Relaxed structures from a DFT study of an ordered monolayer of the carboxylic acid C19H38O2 (R-COOH → RCOO* + ½ H2, R = octadecyl) on bare WC(0001), ending in W

They can include metastable forms, forms that only their symmetry keeps from distorting, and reference structures, such as a clean host or a free molecule. Many lattices were held, and may come from another functional. Learned potentials proposed many of the starting structures, and made any amorphous part.

A slab (53 C, 74 H, 4 O and 20 W atoms), relaxed in rev-vdW-DF2 with the first 15 atoms held:
151
Lattice="-5.0353 -5.8142 0 2.5176 -4.3607 0 0 0 54" pbc="T T F"
W -2.518 -7.268 1
W 0 -5.814 1
W -2.518 -4.361 1
W 0 -2.907 1
W 0 0 1
C -0.839 -7.268 2.416
C -3.357 -5.814 2.416
C -0.839 -4.361 2.416
C 1.678 -2.907 2.416
C -0.839 -1.454 2.416
W -2.518 -7.268 3.833
W 0 -5.814 3.833
W -2.518 -4.361 3.833
W 0 -2.907 3.833
W 0 0 3.833
C -3.355 -8.722 5.255
C -0.838 -7.266 5.256
C -3.357 -5.815 5.254
C -0.837 -4.36 5.254
C -0.839 -1.453 5.256
W -2.517 -10.173 6.685
W -2.519 -7.268 6.684
W 0.002 -5.814 6.683
W -2.516 -4.363 6.678
W 0.002 -2.907 6.683
C -0.846 -7.271 8.111
C -3.361 -5.815 8.124
C -0.844 -4.354 8.109
C 1.677 -2.906 8.119
C -0.835 -1.455 8.126
W -2.508 -10.161 9.52
W -2.539 -7.251 9.526
W -0.002 -5.836 9.498
W -2.51 -4.35 9.527
W 0 -2.933 9.541
C -1.615 -2.99 11.384
H -0.714 -5.816 11.496
O -2.306 -4.163 11.54
O -2.827 -7.119 11.603
O -4.741 -5.932 11.601
O -0.26 -3.06 11.558
C 0.257 -6.127 12.004
H 0.958 -5.283 11.996
C -3.814 -6.573 12.216
H -0.864 -7.256 13.47
C -0.16 -6.408 13.458
C -3.923 -6.767 13.707
H -1.735 -4.953 13.702
H 0.542 -1.896 13.832
H -0.122 -4.304 13.95
H -1.765 -2.376 13.993
H -2.916 -6.971 14.101
H 1.941 -4.008 14.065
C -0.756 -5.189 14.151
H -4.043 -4.701 14.327
C -4.606 -5.639 14.483
C -0.889 -5.388 15.656
H -1.48 -6.302 15.863
C -4.696 -5.941 15.984
H -2.554 -4.039 15.966
H 0.108 -5.576 16.096
H -0.971 -3.28 16.123
H -0.218 -1.072 16.137
H -3.682 -6.127 16.384
C -1.535 -4.203 16.364
H 1.16 -3.215 16.429
H -2.311 -8.231 16.592
C -2.842 -9.182 16.793
C -1.593 -4.377 17.876
H -2.135 -5.313 18.117
H -0.769 -7.44 18.232
C -2.864 -9.425 18.307
H -0.568 -4.521 18.267
H -1.724 -2.271 18.334
H 1.647 -4.562 18.523
C -2.251 -3.209 18.598
H -4.346 -5.207 18.671
H 0.465 -2.351 18.749
H -3.018 -7.335 18.847
C -3.526 -8.289 19.093
C -2.257 -3.375 20.113
H -2.774 -4.319 20.378
H -1.443 -6.459 20.495
H -1.218 -3.495 20.473
H 0.111 -5.63 20.568
C 1.524 -2.668 20.614
C -0.399 -6.574 20.845
H 1.015 -3.618 20.871
H -2.467 -8.603 20.959
H -0.182 -1.403 21.043
H -3.667 -6.381 21.113
C 0.866 -1.517 21.381
C -0.38 -6.736 22.361
H -0.887 -7.682 22.635
H -1.852 -2.488 22.705
H -2.083 -5.465 22.76
H -0.532 -4.63 22.818
C 0.893 -1.686 22.903
C -1.036 -5.576 23.1
H -3.096 -7.615 23.243
H 0.388 -2.633 23.177
H 1.705 -4.779 23.325
H -4.298 -5.394 23.382
C 0.237 -0.528 23.66
C -1.003 -5.735 24.617
H -1.504 -6.683 24.898
H 0.045 -5.843 24.954
H -2.707 -4.468 25.023
H -1.159 -3.629 25.07
C 0.27 -0.688 25.183
C -1.659 -4.575 25.358
H -3.718 -6.616 25.519
H -0.235 -1.633 25.464
H 1.087 -3.773 25.603
H -2.395 -8.754 25.655
C 2.136 -3.886 25.935
C -1.621 -4.724 26.877
H -2.127 -5.666 27.166
H -0.572 -4.837 27.21
H -0.797 -7.802 27.271
H -1.76 -2.614 27.304
C 2.173 -4.045 27.457
C -2.266 -3.551 27.608
H 1.664 -4.987 27.739
H -4.332 -5.62 27.789
H -2.99 -7.753 27.939
H 0.485 -2.758 27.886
C 1.534 -2.882 28.216
C -2.232 -3.67 29.13
H -2.743 -4.603 29.44
H -1.403 -6.732 29.473
H 0.154 -5.913 29.516
H -1.185 -3.775 29.472
C 1.576 -3.054 29.735
C -0.364 -6.839 29.83
H 1.036 -3.981 30.012
H -2.414 -9.029 30.057
H -0.051 -1.689 30.166
H -3.485 -6.772 30.273
C 0.984 -1.879 30.511
C -0.348 -6.945 31.353
H -0.876 -7.852 31.69
H -1.835 -2.642 31.737
H -0.838 -6.078 31.828
C 0.987 -2.093 32.025
H 0.373 -2.981 32.268
H -3.024 -8.155 32.355
H 1.968 -4.982 32.517
H -3.923 -5.814 32.609
C 0.481 -0.883 32.805
H 0.492 -1.067 33.891

A slab (53 C, 74 H, 4 O and 20 W atoms), relaxed in rev-vdW-DF2 with the first 15 atoms held:
151
Lattice="-5.0353 -5.8142 0 2.5176 -4.3607 0 0 0 54" pbc="T T F"
W -2.518 -7.268 1
W 0 -5.814 1
W -2.518 -4.361 1
W 0 -2.907 1
W 0 0 1
C -0.839 -7.268 2.416
C -3.357 -5.814 2.416
C -0.839 -4.361 2.416
C 1.678 -2.907 2.416
C -0.839 -1.454 2.416
W -2.518 -7.268 3.833
W 0 -5.814 3.833
W -2.518 -4.361 3.833
W 0 -2.907 3.833
W 0 0 3.833
C -0.839 -7.266 5.254
C -3.359 -5.814 5.255
C -0.837 -4.359 5.254
C 1.678 -2.909 5.258
C -0.837 -1.453 5.258
W -2.522 -7.271 6.68
W 0.005 -5.813 6.68
W -2.517 -4.364 6.676
W 2.515 -4.361 6.693
W 0.002 -2.905 6.691
C -0.848 -7.255 8.102
C -3.362 -5.834 8.115
C -0.825 -4.365 8.105
C 1.678 -2.908 8.132
C -0.841 -1.455 8.143
W -2.522 -4.353 9.433
W -2.475 -7.271 9.522
W -5.017 -5.81 9.546
W -0.035 -5.822 9.52
W -0.016 -2.913 9.545
O -2.223 -7.129 11.64
O -0.256 -6.011 11.631
O 0.001 -2.589 11.619
O -0.008 -0.331 11.617
C -1.229 -6.585 12.238
C -0.007 -1.458 12.222
C -1.203 -6.592 13.741
C 0.025 -1.462 13.726
H -1.323 -4.437 13.91
H -2.601 -9.497 13.951
H -3.948 -7.388 14.017
H -1.745 -7.482 14.102
H -0.154 -6.675 14.067
H -2.885 -5.255 14.063
H 0.885 -4.489 14.097
H -0.473 -2.381 14.078
C -1.82 -5.322 14.349
C 1.949 -4.578 14.379
C -1.668 -5.321 15.871
C 2.108 -4.6 15.899
H -0.595 -5.399 16.125
H -3.059 -8.274 16.183
H -4.371 -6.14 16.153
H -1.806 -3.18 16.153
H -2.134 -6.237 16.285
H -3.34 -4.027 16.35
H -0.879 -1.154 16.31
H 0.442 -3.302 16.378
C -2.259 -4.1 16.571
C 1.522 -3.379 16.603
C -2.046 -4.123 18.085
C 1.732 -3.398 18.116
H -2.222 -9.293 18.335
H -0.964 -4.201 18.3
H -3.428 -7.074 18.406
H 0.342 -6.345 18.376
H -2.496 -5.043 18.506
H 1.279 -4.317 18.539
H -1.186 -7.19 18.603
H 0.076 -2.101 18.63
C -0.102 -7.264 18.805
C 1.16 -2.178 18.834
C -3.638 -8.014 20.343
C -2.379 -2.925 20.314
H -2.553 -8.095 20.543
H -1.294 -3.004 20.513
H -3.753 -5.875 20.634
H 0.019 -5.147 20.605
H -2.824 -3.844 20.745
H -1.51 -5.988 20.848
H 0.95 -3.117 20.773
H -0.248 -0.898 20.875
C -0.423 -6.065 21.04
C -4.197 -6.792 21.068
C -0.171 -6.084 22.547
C -3.945 -6.813 22.575
H 0.915 -6.166 22.737
H -2.859 -6.895 22.765
H -0.283 -3.944 22.834
H -1.538 -9.033 22.861
H -0.615 -7 22.983
H 0.645 -1.914 23.01
H -1.812 -4.78 23.088
H 1.968 -4.054 23.115
C -4.498 -5.588 23.301
C -0.724 -4.86 23.273
C -4.236 -5.605 24.806
C -0.462 -4.877 24.779
H -3.149 -5.686 24.99
H 0.625 -4.959 24.963
H -1.831 -7.825 25.087
H -0.571 -2.736 25.063
H -0.905 -5.792 25.219
H 0.357 -0.706 25.246
H -2.1 -3.571 25.326
H -3.357 -8.662 25.353
C -2.268 -8.74 25.532
C -1.011 -3.651 25.506
C -1.998 -8.752 27.036
C -0.741 -3.666 27.01
H -3.427 -4.473 27.214
H 0.347 -3.748 27.189
H -2.104 -6.611 27.318
H -0.842 -1.525 27.3
H -2.438 -9.666 27.481
H -1.181 -4.581 27.454
H -3.632 -7.443 27.586
H 0.144 -6.716 27.562
C -1.285 -2.44 27.741
C -2.543 -7.525 27.762
C -1.013 -2.463 29.244
C -2.268 -7.542 29.265
H -1.179 -7.623 29.437
H 0.075 -2.553 29.419
H 1.409 -4.684 29.538
H -2.377 -5.402 29.56
H -2.704 -8.459 29.706
H -1.457 -3.377 29.683
H -3.9 -6.239 29.837
H -0.119 -5.511 29.815
C -2.81 -6.32 30.003
C 0.97 -5.598 29.982
C -2.519 -6.342 31.505
C 1.258 -5.617 31.484
H -0.17 -1.336 31.643
H -1.429 -6.423 31.661
H -2.652 -4.188 31.808
H 1.125 -3.463 31.78
H -2.949 -7.259 31.948
H -1.69 -2.172 31.929
H -0.38 -4.329 32.127
H -4.155 -5.057 32.163
C -3.059 -5.118 32.239
C 0.715 -4.39 32.212
H -2.796 -5.135 33.309
H 0.97 -4.403 33.283

A slab (53 C, 74 H, 4 O and 20 W atoms), relaxed in rev-vdW-DF2 with the first 15 atoms held:
151
Lattice="-5.0353 -5.8142 0 2.5176 -4.3607 0 0 0 54" pbc="T T F"
W -2.518 -7.268 1
W 0 -5.814 1
W -2.518 -4.361 1
W 0 -2.907 1
W 0 0 1
C -0.839 -7.268 2.416
C -3.357 -5.814 2.416
C -0.839 -4.361 2.416
C 1.678 -2.907 2.416
C -0.839 -1.454 2.416
W -2.518 -7.268 3.833
W 0 -5.814 3.833
W -2.518 -4.361 3.833
W 0 -2.907 3.833
W 0 0 3.833
C -3.355 -8.721 5.258
C -0.842 -7.267 5.255
C -3.358 -5.816 5.258
C -0.839 -4.359 5.253
C -0.837 -1.452 5.255
W -2.521 -7.268 6.693
W -5.034 -5.813 6.692
W 0.001 -5.817 6.676
W -2.523 -4.363 6.679
W 0.005 -2.905 6.681
C -0.845 -7.285 8.115
C -3.358 -5.815 8.133
C -0.848 -4.348 8.102
C 1.675 -2.907 8.147
C -0.825 -1.458 8.108
W -0.004 -5.805 9.434
W -2.499 -7.262 9.547
W -2.477 -4.364 9.52
W 2.498 -4.365 9.547
W -0.037 -2.917 9.524
O -2.526 -9.846 11.629
O -2.529 -7.588 11.61
O -2.243 -4.216 11.627
O -0.282 -3.089 11.649
C -2.56 -8.714 12.223
C -1.282 -3.63 12.24
C -2.685 -8.654 13.721
C -1.387 -3.534 13.74
H -3.539 -7.982 13.92
H -2.421 -5.429 13.906
H 1.372 -4.753 13.917
H -2.248 -2.869 13.945
H -1.799 -8.121 14.113
H -0.492 -3.031 14.132
H -4.474 -6.228 14.347
H -0.714 -5.493 14.361
C -1.628 -4.877 14.441
C 2.157 -4.173 14.434
C -1.997 -4.679 15.912
C 1.792 -3.967 15.905
H -2.943 -4.107 15.966
H 0.849 -3.39 15.962
H -2.875 -6.639 16.207
H 0.902 -5.918 16.209
H -2.479 -9.145 16.39
H -1.236 -4.042 16.401
H -1.188 -6.518 16.719
C -2.151 -5.972 16.712
C 1.632 -5.255 16.712
H 0.073 -1.448 16.719
H -3.572 -5.192 18.142
H 0.212 -4.468 18.139
C -2.601 -5.723 18.153
C 1.182 -5.001 18.152
H -3.43 -7.691 18.506
H -2.169 -2.606 18.507
H -1.889 -5.031 18.642
H 1.896 -4.31 18.64
H -1.753 -7.511 19.029
C -2.729 -6.99 18.998
H -0.492 -2.428 19.033
C -1.467 -1.906 18.999
C -3.201 -6.715 20.426
H -4.182 -6.203 20.394
C 0.576 -5.991 20.427
H -0.404 -5.479 20.392
H -2.748 -3.601 20.808
H 1.029 -2.873 20.808
H -2.507 -6.002 20.91
H 1.269 -5.277 20.912
H -2.333 -8.479 21.333
C -3.316 -7.97 21.292
H -1.075 -3.394 21.333
C -2.057 -2.885 21.292
C -3.797 -7.684 22.716
C -0.02 -6.959 22.716
H -1.001 -6.449 22.674
H 0.257 -1.36 22.673
H -3.341 -4.569 23.105
H 0.433 -3.839 23.105
H -3.107 -6.966 23.199
H 0.671 -6.241 23.198
H -2.932 -9.443 23.634
H -1.671 -4.355 23.636
C -2.654 -3.848 23.589
C 1.122 -3.12 23.588
C -0.623 -7.919 25.009
H -1.606 -7.412 24.961
C 0.637 -2.831 25.01
H -0.345 -2.322 24.964
H -3.946 -5.529 25.397
H -0.167 -4.802 25.396
H -3.71 -7.926 25.493
H -2.454 -2.838 25.493
H -2.276 -5.315 25.93
C -3.259 -4.809 25.882
H 1.502 -4.588 25.93
C 0.52 -4.081 25.881
H -2.212 -8.373 27.254
C -3.747 -4.519 27.301
C 0.03 -3.793 27.301
H -0.953 -3.286 27.253
H -4.555 -6.487 27.693
H -0.777 -5.762 27.692
H -3.06 -3.799 27.786
H 0.716 -3.072 27.786
H -2.884 -6.279 28.222
C -3.865 -5.768 28.175
H 0.894 -5.552 28.221
C -0.087 -5.042 28.174
H -2.808 -9.316 29.545
H -1.55 -4.23 29.543
C -4.349 -5.472 29.595
C -0.571 -4.746 29.593
H -1.399 -6.703 29.994
H -0.142 -1.616 29.995
H -3.655 -4.756 30.075
H 0.121 -4.029 30.074
H -3.505 -7.236 30.524
C -4.48 -6.716 30.474
H 0.273 -6.509 30.523
C -0.702 -5.989 30.473
H -2.15 -5.137 31.826
H 1.624 -4.414 31.827
C -1.189 -5.68 31.889
C 0.068 -0.594 31.891
H -2.04 -7.649 32.275
H -0.782 -2.563 32.28
H -4.261 -5.712 32.378
H -0.481 -4.986 32.377
C -1.361 -6.927 32.755
C -0.1 -1.842 32.756
H -0.398 -7.437 32.916
H 0.864 -2.352 32.911
H -1.778 -6.682 33.745
H -0.511 -1.597 33.749

A slab (28 C, 37 H, 2 O and 12 W atoms), relaxed in rev-vdW-DF2 with the first 9 atoms held:
79
Lattice="-2.5176 -4.3607 0 2.5176 -4.3607 0 0 0 54" pbc="T T F"
W 0 -5.814 1
W 0 -2.907 1
W 0 0 1
C -0.839 -4.361 2.416
C 1.678 -2.907 2.416
C -0.839 -1.454 2.416
W 0 -5.814 3.833
W 0 -2.907 3.833
W 0 0 3.833
C -0.839 -4.359 5.261
C 1.678 -2.907 5.257
C -0.839 -1.454 5.257
W 0.003 -5.817 6.679
W 2.513 -4.36 6.681
W 0.001 -2.903 6.683
C -0.831 -7.268 8.117
C 1.676 -5.81 8.121
C -0.839 -4.359 8.13
W 0.003 -8.712 9.541
W -0.005 -5.808 9.533
W -0.004 -2.908 9.497
C -0.919 -4.382 11.363
O -0.238 -5.573 11.519
O -2.277 -4.454 11.55
H 0.66 -2.797 11.507
C -0.263 -3.191 12.054
H -0.99 -2.376 12.166
H 0.97 -4.474 13.29
C 0.289 -3.622 13.433
H -0.655 -6.523 13.576
H -0.579 -3.984 14.019
C 1.014 -2.514 14.188
H 0.347 -1.639 14.321
H 2.102 -3.931 15.403
C 1.53 -2.992 15.546
H 0.76 -6.085 15.573
C -0.089 -6.331 16.241
H 0.679 -3.253 16.206
H -0.646 -5.383 16.382
H -1.539 -3.413 17.447
C 0.451 -6.81 17.588
H -0.275 -1.24 17.568
H -0.394 -7.027 18.27
C 1.399 -5.813 18.252
H 0.876 -4.846 18.393
H -0.059 -2.906 19.454
H -1.288 -5.1 19.562
C -0.573 -1.934 19.595
H 1.101 -6.501 20.283
C 0.388 -0.946 20.252
H 2.392 -4.336 20.395
H -1.066 -6.763 21.449
C -1.58 -5.791 21.593
H 0.224 -4.595 21.556
C -0.617 -4.802 22.247
H 0.097 -1.636 22.283
H -1.131 -3.831 22.39
H 0.45 -6.255 23.446
C -0.066 -5.285 23.588
H 1.736 -4.086 23.554
C 0.894 -4.292 24.243
H -0.907 -5.492 24.278
H 0.376 -3.322 24.38
H -0.559 -1.377 25.453
C 1.44 -4.768 25.589
H -1.792 -3.572 25.557
C -0.123 -8.129 26.241
H 0.596 -4.973 26.275
H -0.641 -7.157 26.36
H -1.581 -5.192 27.487
C -2.104 -4.221 27.6
H -0.307 -3.021 27.555
C -1.157 -3.207 28.239
H 0.837 -6.598 28.337
H 2.084 -4.412 28.286
H -0.092 -4.604 29.535
C -0.633 -3.645 29.606
H 0.058 -2.901 30.034
H -1.46 -3.786 30.321

A slab (28 C, 37 H, 2 O and 12 W atoms), relaxed in rev-vdW-DF2 with the first 9 atoms held:
79
Lattice="-2.5176 -4.3607 0 2.5176 -4.3607 0 0 0 54" pbc="T T F"
W 0 -5.814 1
W 0 -2.907 1
W 0 0 1
C -0.839 -4.361 2.416
C 1.678 -2.907 2.416
C -0.839 -1.454 2.416
W 0 -5.814 3.833
W 0 -2.907 3.833
W 0 0 3.833
C -0.84 -4.36 5.257
C 1.678 -2.907 5.257
C -0.839 -1.453 5.257
W 0 -5.815 6.683
W 0.001 -2.907 6.684
W -0.001 0 6.685
C -0.847 -4.349 8.128
C 1.674 -2.92 8.117
C -0.826 -1.454 8.118
W -0.002 -5.812 9.449
W 2.517 -4.36 9.543
W -0.001 -2.906 9.538
O -0.258 -3.12 11.625
O -2.206 -4.255 11.656
C -1.186 -3.747 12.243
C -1.012 -3.988 13.722
H -0.601 -5.016 13.808
H 0.827 -2.881 13.771
H -2.006 -4.024 14.2
C -0.067 -3.003 14.408
H -0.544 -2.005 14.457
H 0.836 -4.451 15.731
H -0.335 -6.658 15.804
C 0.356 -3.454 15.805
H -0.534 -3.598 16.449
C 1.322 -2.481 16.478
H 0.827 -1.498 16.606
H -0.173 -8.31 17.692
C -0.676 -7.332 17.829
H 1.133 -6.146 17.805
C 0.293 -6.357 18.495
H 0.988 -3.166 18.507
H -0.215 -5.384 18.653
H -1.159 -3.471 19.665
C 0.848 -6.862 19.826
H 0.131 -1.302 19.79
H 0.011 -7.077 20.518
C -0.701 -1.523 20.487
H 1.303 -4.916 20.654
H 0.384 -2.995 21.644
H -0.851 -5.184 21.763
C -0.13 -2.028 21.811
C -1.676 -5.409 22.466
H -0.96 -2.247 22.511
H -2.191 -4.443 22.638
H -0.58 -6.879 23.614
H 0.702 -4.71 23.732
C -1.095 -5.913 23.786
C -0.124 -4.932 24.436
H 0.598 -1.776 24.49
H -0.639 -3.965 24.606
H 0.97 -6.402 25.589
H 2.259 -4.238 25.711
C 0.456 -5.434 25.757
C 1.428 -4.453 26.409
H -0.371 -5.654 26.461
H 0.916 -3.484 26.572
H -0.014 -1.564 27.573
C 1.992 -4.956 27.737
H -1.234 -3.768 27.717
H 1.156 -5.174 28.429
C -2.076 -3.98 28.404
H -0.067 -7.369 28.56
H -1.02 -5.454 29.578
C -1.53 -4.485 29.739
H 0.29 -3.283 29.752
C -0.57 -3.502 30.406
H 0.142 -0.338 30.419
H -1.072 -2.544 30.62
H -0.178 -3.896 31.357

A slab (59 C, 74 H, 4 O and 28 W atoms), relaxed in rev-vdW-DF2 with the first 21 atoms held:
165
Lattice="-7.5529 -7.2678 0 2.5176 -4.3607 0 0 0 54" pbc="T T F"
W -5.035 -8.721 1
W -2.518 -7.268 1
W -5.035 -5.814 1
W 0 -5.814 1
W -2.518 -4.361 1
W 0 -2.907 1
W 0 0 1
C -3.357 -8.721 2.416
C -5.874 -7.268 2.416
C -0.839 -7.268 2.416
C -3.357 -5.814 2.416
C -0.839 -4.361 2.416
C 1.678 -2.907 2.416
C -0.839 -1.454 2.416
W -5.035 -8.721 3.833
W -2.518 -7.268 3.833
W -5.035 -5.814 3.833
W 0 -5.814 3.833
W -2.518 -4.361 3.833
W 0 -2.907 3.833
W 0 0 3.833
C -3.359 -8.725 5.26
C -5.877 -7.268 5.263
C -0.839 -7.268 5.255
C -3.359 -5.815 5.257
C -0.838 -4.359 5.256
C 1.678 -2.907 5.261
C -0.838 -1.452 5.263
W -5.034 -11.623 6.696
W -5.041 -8.722 6.693
W -2.52 -7.269 6.677
W -5.038 -5.818 6.691
W 0.002 -5.811 6.68
W -2.516 -4.36 6.676
W 0.003 -2.908 6.686
C -3.362 -8.742 8.111
C -0.834 -7.255 8.102
C -3.367 -5.815 8.113
C -0.829 -4.352 8.111
C 1.676 -2.906 8.126
C -0.834 -1.444 8.136
C -5.878 -7.269 8.164
W -2.49 -7.272 9.448
W -4.987 -8.729 9.529
W -0.047 -5.814 9.506
W -2.52 -4.377 9.457
W -5.005 -5.788 9.559
W 2.471 -4.361 9.569
W -0.035 -2.898 9.552
H -0.527 -5.485 11.42
C -0.786 -1.508 11.389
O -4.948 -8.399 11.556
O -5.126 -6.162 11.64
O -0.03 -2.634 11.569
O -0.122 -0.305 11.555
H -2.28 -3.696 11.978
C 0.354 -5.898 12.059
C -5.085 -7.307 12.213
H -1.185 -7.274 12.678
C -2.595 -2.871 12.66
H 0.363 -5.078 12.804
H -5.582 -9.493 13.478
C -5.07 -7.408 13.711
H -2.248 -5.3 13.917
H -3.997 -7.386 13.999
H -0.939 -3.154 14.028
H -5.524 -6.499 14.135
C -2.045 -3.153 14.059
C -5.709 -8.702 14.237
H -6.8 -8.551 14.341
H -3.672 -4.483 14.565
C -2.564 -4.485 14.601
H -2.343 -2.331 14.742
H 1.814 -3.953 15.224
H -4.024 -9.334 15.429
C -5.115 -9.18 15.56
H -2.33 -6.952 15.833
C -2.106 -4.809 16.023
C 1.799 -3.21 16.048
H -0.999 -4.824 16.063
H -5.212 -8.402 16.34
H 0.73 -3.029 16.272
H -3.758 -6.131 16.477
C -2.651 -6.147 16.525
H -2.427 -3.998 16.708
H -6.528 -6.926 17.036
H -0.785 -1.453 16.967
C -5.07 -11.073 17.277
H -2.44 -8.647 17.692
C -0.71 -0.715 17.791
C -2.214 -6.509 17.945
H -1.108 -6.521 17.998
H -5.043 -10.321 18.088
H 0.766 -4.839 18.083
C -2.757 -7.862 18.408
H -3.864 -7.846 18.365
H -2.546 -5.717 18.646
H -6.51 -8.894 18.672
H -0.854 -3.319 18.738
C 0.015 -1.348 18.977
H -5.043 -6.029 19.526
C -0.7 -2.574 19.544
C -2.313 -8.255 19.816
H 0.136 -0.595 19.78
H -3.723 -3.901 19.863
H -1.714 -2.279 19.88
H -3.953 -9.609 20.218
C -5.363 -5.258 20.256
H 1.045 -3.557 20.363
H -2.643 -7.481 20.537
H -0.904 -5.166 20.537
C 0.046 -3.227 20.708
C -0.699 -4.411 21.322
H -5.112 -7.804 21.352
H 0.235 -2.469 21.493
C -4.912 -5.669 21.657
H -3.804 -5.672 21.699
H -1.691 -4.071 21.679
H -6.545 -7.035 22.048
C -5.437 -7.039 22.086
H 1.036 -5.433 22.116
H -2.723 -9.265 22.387
H -0.943 -6.988 22.353
C 0.054 -5.069 22.477
C -0.71 -6.226 23.122
H -5.169 -9.59 23.177
H 0.281 -4.307 23.248
C -4.983 -7.454 23.485
H -3.875 -7.449 23.527
H -1.69 -5.857 23.487
H -6.607 -8.831 23.873
C -5.499 -8.828 23.912
H -1.502 -2.906 23.912
H -5.316 -6.693 24.219
H -3.498 -4.428 24.183
C -2.474 -2.522 24.278
C -3.253 -3.658 24.941
H 0.289 -6.115 25.038
H 2.328 -4.11 25.018
C -5.042 -9.24 25.312
H -3.935 -9.238 25.35
H -1.708 -7.631 25.303
C -5.561 -10.612 25.744
H -1.54 -4.713 25.743
H 0.884 -3.348 25.697
H -5.373 -8.476 26.042
H -3.542 -6.214 26.029
C -2.508 -4.313 26.105
C -3.302 -5.433 26.777
H -2.254 -3.541 26.858
H -0.271 -1.545 26.865
H -4.275 -5.034 27.122
C -5.115 -11.017 27.15
H -6.527 -6.648 27.195
H -1.605 -6.48 27.615
H 0.809 -5.138 27.579
C -0.605 -0.763 27.568
H -5.455 -10.252 27.873
H -3.63 -7.983 27.91
C -2.575 -6.074 27.961
C -3.389 -7.182 28.629
H -0.257 -1.047 28.574
H -2.33 -5.29 28.702
H -4.344 -6.79 29.018
H -2.845 -7.639 29.47

A slab (59 C, 74 H, 4 O and 28 W atoms), relaxed in rev-vdW-DF2 with the first 21 atoms held:
165
Lattice="-5.0353 5.8142 0 -2.5176 -7.2678 0 0 0 54" pbc="T T F"
W -2.518 -4.361 1
W -5.035 -2.907 1
W -2.518 -1.454 1
W -5.035 0 1
W 0 0 1
W -2.518 1.454 1
W -5.035 2.907 1
C -3.357 -5.814 2.416
C -3.357 -2.907 2.416
C -5.875 -1.454 2.416
C -0.839 -1.454 2.416
C -3.357 0 2.416
C -5.875 1.454 2.416
C -3.357 2.907 2.416
W -2.518 -4.361 3.833
W -5.035 -2.907 3.833
W -2.518 -1.454 3.833
W -5.035 0 3.833
W 0 0 3.833
W -2.518 1.454 3.833
W -5.035 2.907 3.833
C -3.36 -5.814 5.256
C -3.357 -2.905 5.257
C -5.873 -1.45 5.259
C -0.839 -1.455 5.258
C -3.357 0 5.263
C -5.872 1.452 5.261
C -3.357 2.907 5.26
W -2.513 -4.359 6.681
W -5.036 -2.907 6.684
W -2.522 -1.448 6.687
W -5.032 0.002 6.699
W -0.002 -0.001 6.679
W -2.523 1.453 6.692
W -5.036 2.904 6.689
C -3.371 -5.813 8.094
C -3.348 -2.895 8.108
C -0.848 -1.468 8.116
C -5.867 -1.442 8.11
C -5.856 1.453 8.138
C -3.372 2.896 8.129
C -3.357 -0.005 8.164
W -2.538 -4.384 9.451
W -5.034 -2.908 9.467
W -2.504 -1.487 9.537
W -7.533 -1.441 9.451
W -5.053 2.962 9.54
W -5.073 -0.01 9.578
W -2.491 1.473 9.553
O -2.243 -1.577 11.637
O -2.802 1.285 11.581
O -4.761 0.19 11.669
O -5.339 3.077 11.665
C -3.79 0.8 12.236
C -1.254 -2.111 12.254
H -0.775 0.241 13.322
H -3.273 3.107 13.42
H -6.866 -2.163 13.6
C -1.153 -1.858 13.731
C -3.778 1.038 13.725
H -1.89 2.085 13.755
C -0.35 -0.56 13.955
H -2.17 -1.755 14.145
H -4.824 1.14 14.061
C -2.933 2.274 14.062
H -3.381 0.134 14.228
H -5.691 3.11 14.229
H -2.279 -5.352 14.967
H -4.886 -2.529 15.039
H -5.973 -0.599 15.399
C -0.348 -0.118 15.417
H -3.541 -3.587 15.464
C -2.957 2.716 15.523
C -4.581 -3.328 15.743
C -7.018 -0.349 15.662
H -1.385 0.102 15.736
H -3.991 2.95 15.837
H -5.041 4.863 16.06
H -2.623 1.89 16.18
H -1.37 -3.644 16.639
H -3.941 -0.783 16.654
C -2.037 -5.649 17.1
H -2.631 -1.874 17.111
H -5.108 1.069 17.107
C -4.598 -2.781 17.169
C -6.148 1.358 17.347
H -3.077 -5.371 17.355
H -5.63 -2.494 17.444
C -3.667 -1.583 17.37
H -6.803 -0.654 17.795
H -4.313 -3.584 17.877
H -3.001 0.966 18.298
H -5.502 3.886 18.3
C -3.696 -1.023 18.792
H -1.714 -0.15 18.76
C -6.204 1.896 18.776
H -4.223 2.766 18.771
H -2.205 -3.615 19.018
H -4.729 -0.718 19.046
C -2.748 0.156 19.01
C -5.258 3.073 19.013
H -3.442 -1.831 19.507
H -5.958 1.082 19.485
H -4.582 -4.578 19.953
H -7.095 -1.667 19.958
H -3.311 -5.71 20.417
H -5.828 -2.801 20.428
C -2.784 0.707 20.435
C -5.302 3.62 20.439
H -1.299 -1.877 20.681
H -3.815 1.024 20.681
C -1.824 1.875 20.663
C -4.341 4.786 20.671
H -2.545 -0.106 21.148
H -5.066 2.805 21.151
H -3.653 -2.864 21.611
H -6.17 0.047 21.618
C -4.378 -4.845 22.09
H -2.384 -3.999 22.073
C -6.897 -1.934 22.097
H -4.903 -1.091 22.079
C -3.415 -3.681 22.32
C -5.933 -0.771 22.327
H -0.375 -0.159 22.34
H -2.891 2.742 22.335
H -1.624 1.607 22.802
H -4.146 4.518 22.809
H -2.731 -1.152 23.277
H -5.246 1.757 23.282
C -3.449 -3.137 23.748
H -1.458 -2.284 23.736
H -3.975 0.624 23.741
C -5.966 -0.227 23.755
H -4.48 -2.822 23.996
C -2.49 -1.97 23.984
H -6.997 0.089 24.003
C -5.006 0.939 23.989
H -3.209 -3.955 24.456
H -5.726 -1.045 24.462
H -1.844 0.565 24.948
H -4.36 3.475 24.95
C -2.531 -1.432 25.414
H -0.554 -0.546 25.406
C -5.046 1.479 25.419
H -3.068 2.365 25.405
H -3.567 -1.131 25.66
C -1.591 -0.251 25.653
H -6.081 1.781 25.665
C -4.105 2.66 25.655
H -2.283 -2.247 26.121
H -4.797 0.664 26.126
H -3.519 -4.954 26.602
H -6.035 -2.041 26.603
H -2.202 -6.016 27.139
H -4.712 -3.101 27.128
C -1.644 0.287 27.084
C -4.153 3.198 27.086
C -3.262 -5.765 27.303
C -5.771 -2.853 27.301
H -2.69 0.546 27.33
H -5.198 3.458 27.335
H -1.361 -0.517 27.788
H -3.867 2.395 27.79
H -3.357 -5.365 28.325
H -5.86 -2.455 28.324
